{"compound": "KCrSnS4", "space_group": "No. 6", "method": "r²SCAN", "V/N [Å³ per atom]": 25}
{"compound": "YMoN3", "space_group": "No. 33", "method": "HSE", "calculated smallest valence-to-conduction band separation at the same k-point [eV]": 2.16}
{"compound": "HgSnS", "space_group": "No. 67", "method": "r2SCAN+rVV10", "middle principal plasma frequency normalised by the highest": 0.75, "flat-surface solar absorptance [%]": 52, "visible light transmission (VLT) at 10 nm film thickness [%]": 21, "negative of the ratio of the real to the imaginary part of the permittivity at 633 nm": 0.00, "power reflection coefficient at 633 nm [%]": 46, "reflectance contrast between polarisations at 633 nm [points]": 16}
{"compound": "Ti4CN3", "space_group": "No. 139", "method": "r²SCAN", "lowest Drude plasma frequency in any crystal direction [eV]": 3.27, "largest principal plasma frequency [eV]": 6.94, "unscreened plasma frequency along a [eV]": 6.94, "ħω_p,b [eV]": 6.94, "c-axis plasma frequency [eV]": 3.27, "vF (rms) [10⁵ m/s]": 6.62}
{"compound": "CaAgGe2", "space_group": "No. 62", "method": "r²SCAN", "vF (rms) [10⁵ m/s]": 5.93, "unscreened plasma frequency along a [eV]": 3.07, "ħω_p,b [eV]": 4.43, "c-axis plasma frequency [eV]": 2.03}
{"compound": "YAuSb", "space_group": "No. 194", "method": "r²SCAN", "calculated density [g/cm^3]": 9.17, "ΔE vs. competing phases [meV atom⁻¹]": 12, "cohesion energy [eV atom⁻¹]": 4.35, "total density of states (TDOS) at EF [per eV per atom]": 0.04}
{"compound": "Zn2SiO4-IV", "experiment": "Zn2SiO4 (willemite, R-3): band gap = 5.4 eV, density = 4 g/cm³", "method": "r2SCANh", "calculated smallest valence-to-conduction band separation at the same k-point [eV]": 4.35, "calculated density [g/cm^3]": 4.62, "ΔE vs. competing phases [meV atom⁻¹]": 47}
{"compound": "Ga2VO4", "space_group": "No. 74", "method": "r²SCAN", "calculated density [g/cm^3]": 5.80, "ΔE vs. competing phases [meV atom⁻¹]": 73, "cohesion energy [eV atom⁻¹]": 5.24}
{"compound": "Cu3Nb2O8(001) surface", "space_group": "No. 2", "method": "r²SCAN", "ionization potential (IP) [eV]": 6.9}
{"compound": "La3NiCl3", "space_group": "No. 221", "method": "r2SCAN+rVV10", "calculated density [g/cm^3]": 4.84, "cohesion energy [eV atom⁻¹]": 4.80, "total density of states (TDOS) at EF [per eV per atom]": 1.145}
{"compound": "ordered Bi2Te1.5S1.5", "space_group": "No. 160", "method": "r2SCAN, of the electrons alone, at long wavelengths", "birefringence magnitude": 0.972, "refractive index": 4.086}
{"compound": "K4MgMo3O12", "space_group": "P-1", "method": "a photodiode's simulation (drift-diffusion, with HSE06's gap and AMSET on r2SCAN's bands)", "remark": "for evenly absorbed light, since the calculation absorbs none", "photodiode 3 dB bandwidth [GHz]": 0.0387, "saturation current density J_sat [A/cm²]": 14.4}